Simulation summary

La6As5Se(131) [C2/m, #12] was studied in r2SCAN meta-GGA, where its work function φ equals 3.1 eV.
AgMg2InS4(010) [Cm, #8] was studied in the study of adsorption in HSE06+D4 (starting from r2SCAN's structures), where its ΔE_ads(CO) at the HSE06-D4 level equals -0.62 eV.
Within r2SCAN+rVV10, L-Mg2NF is found to have a shear modulus of 79 GPa and an E-modulus of 192 GPa.
Cu4Si [I4/m, #87] was studied in r2SCAN meta-GGA, where its ΔEf equals 0.0 eV per atom.
MgRh3 [Imm2, #44] was studied in revTPSS, where its net magnetization equals 0.0 μ_B/atom.
Ca3Ga4O9 [P-1, #2] (carriers: electrons) was studied in HSE06 hybrid DFT, where its smallest principal electron effective mass (HSE06) equals 0.38 m₀, its HSE06 electron effective mass along the heaviest direction equals 0.41 m₀, its assured HSE06 electron DOS effective mass equals 0.40 m₀, its HSE06 Fermi surface complexity factor for electrons equals 1, its assured HSE06 conduction-band complexity factor equals 1 and its smallest HSE06-calculated vertical energy difference between the electron band and the next band near the CB edge equals 2.04 eV.
Within r2SCAN meta-GGA, VFe6Ge [R-3m, #166] is found to have a maximum atomic magnetic moment μ_max of 2.71 Bohr magnetons, a saturation magnetization of 1.61 T and a magnitude of the spin polarization at the Fermi level of 49 %.
Tb2ZrAl9 [P4/mmm, #123] was studied in r2SCAN meta-GGA, where its spin polarization P of the electric current (P < 0 for minority spin) equals 0.00 %, its minimum plasma frequency over all directions equals 5.11 eV, its maximum plasma frequency over all directions equals 5.33 eV, its electron mean free path–resistivity product λρ_0 equals 17.3 10⁻¹⁶ Ω m², its best-axis resistivity scaling figure of merit ρ0 × λ equals 16.4 10⁻¹⁶ Ω m² and its worst-axis ρλ product equals 19.4 10⁻¹⁶ Ω m².